Calculated properties

BaAg3Al5 in Cmcm by r2SCAN => intraband plasma energy at the r2SCAN level 3.97 eV, electrical resistivity of a square nanowire 8 nm wide at 300 K (r2SCAN) 33.1 uOhm cm, electrical resistivity due to phonon scattering at 77 K, calculated with Ziman's formula and the r2SCAN functional 5.95 uOhm cm, r2SCAN Drude scattering time τ at 300 K 9.2 fs, phonon-limited (1/ρ)(dρ/dT) at T = 300 K from r2SCAN 0.360 % per K, resistivity ratio of the least conductive to the most conductive direction at the r2SCAN level 2.56
KPr3Se4 in P6_3/mmc by r2SCAN => intraband plasma energy at the r2SCAN level 3.15 eV, electron-phonon resistivity at 77 K in the Ziman approximation 23.94 uOhm cm, r2SCAN Drude scattering time τ at 300 K 4.5 fs, phonon-limited (1/ρ)(dρ/dT) at T = 300 K from r2SCAN 0.343 % per K, resistivity ratio of the least conductive to the most conductive direction at the r2SCAN level 9.43, minimum over directions of the r2SCAN phonon-limited resistivity ρ at 300 K 77.95 uOhm cm
V4GaGeC2 in P-6m2 by r2SCAN => intraband plasma energy at the r2SCAN level 3.66 eV, electrical resistivity of a square nanowire 8 nm wide at 300 K (r2SCAN) 25.5 uOhm cm, electrical resistivity due to phonon scattering at 77 K, calculated with Ziman's formula and the r2SCAN functional 1.85 uOhm cm, r2SCAN Drude scattering time τ at 300 K 17.3 fs, temperature coefficient of resistivity (TCR) due to electron-phonon scattering at 300 K 0.436 % per K, resistivity ratio of the least conductive to the most conductive direction at the r2SCAN level 3.40
Zr3IrN in Cmcm by r2SCAN => intraband plasma energy at the r2SCAN level 3.38 eV, electrical resistivity of a square nanowire 8 nm wide at 300 K (r2SCAN) 39.1 uOhm cm, electrical resistivity due to phonon scattering at 77 K, calculated with Ziman's formula and the r2SCAN functional 7.42 uOhm cm, r2SCAN Drude scattering time τ at 300 K 9.5 fs, temperature coefficient of resistivity (TCR) due to electron-phonon scattering at 300 K 0.368 % per K, resistivity ratio of the least conductive to the most conductive direction at the r2SCAN level 2.25
Er3Ni3Cu in Cmcm by r2SCAN => intraband plasma energy at the r2SCAN level 3.14 eV, electrical resistivity of a square nanowire 8 nm wide at 300 K (r2SCAN) 29.3 uOhm cm, electrical resistivity due to phonon scattering at 77 K, calculated with Ziman's formula and the r2SCAN functional 9.20 uOhm cm, r2SCAN Drude scattering time τ at 300 K 10.7 fs, phonon-limited (1/ρ)(dρ/dT) at T = 300 K from r2SCAN 0.347 % per K, resistivity ratio of the least conductive to the most conductive direction at the r2SCAN level 4.45
Zr3ZnO in Cmcm by r2SCAN => intraband plasma energy at the r2SCAN level 3.47 eV, electrical resistivity of a square nanowire 8 nm wide at 300 K (r2SCAN) 33.8 uOhm cm, electron-phonon resistivity at 77 K in the Ziman approximation 8.37 uOhm cm, r2SCAN Drude scattering time τ at 300 K 7.4 fs, phonon-limited (1/ρ)(dρ/dT) at T = 300 K from r2SCAN 0.367 % per K, resistivity ratio of the least conductive to the most conductive direction at the r2SCAN level 5.52
HfZr5N5 in C2/m by r2SCAN => intraband plasma energy at the r2SCAN level 4.22 eV, electrical resistivity of a square nanowire 8 nm wide at 300 K (r2SCAN) 48.5 uOhm cm, electrical resistivity due to phonon scattering at 77 K, calculated with Ziman's formula and the r2SCAN functional 3.76 uOhm cm, r2SCAN Drude scattering time τ at 300 K 7.0 fs, temperature coefficient of resistivity (TCR) due to electron-phonon scattering at 300 K 0.430 % per K, resistivity ratio of the least conductive to the most conductive direction at the r2SCAN level 1.88
LiPt7 in Fm-3m by the bands' velocities (r2SCAN, with PBEsol's spin-orbit correction) => intraband plasma energy at the r2SCAN level 5.83 eV
LaPt2B in P6_222 by r2SCAN => intraband plasma energy at the r2SCAN level 2.72 eV, electrical resistivity of a square nanowire 8 nm wide at 300 K (r2SCAN) 55.9 uOhm cm, electrical resistivity due to phonon scattering at 77 K, calculated with Ziman's formula and the r2SCAN functional 9.66 uOhm cm, τ_Drude(300 K) 13.6 fs, phonon-limited (1/ρ)(dρ/dT) at T = 300 K from r2SCAN 0.364 % per K, resistivity ratio of the least conductive to the most conductive direction at the r2SCAN level 1.66
Sc2SbS in Pnma by the bands' velocities (r2SCAN, with PBEsol's spin-orbit correction) => intraband plasma energy at the r2SCAN level 2.24 eV
Nb3Sb in Pm-3n by the bands' velocities (r2SCAN, with PBEsol's spin-orbit correction) => intraband plasma energy at the r2SCAN level 2.28 eV
Hf4Zr3N8 in C2/m by r2SCAN => intraband plasma energy at the r2SCAN level 6.02 eV, electrical resistivity of a square nanowire 8 nm wide at 300 K (r2SCAN) 26.5 uOhm cm, electrical resistivity due to phonon scattering at 77 K, calculated with Ziman's formula and the r2SCAN functional 1.88 uOhm cm, r2SCAN Drude scattering time τ at 300 K 6.9 fs, phonon-limited (1/ρ)(dρ/dT) at T = 300 K from r2SCAN 0.439 % per K, resistivity ratio of the least conductive to the most conductive direction at the r2SCAN level 1.07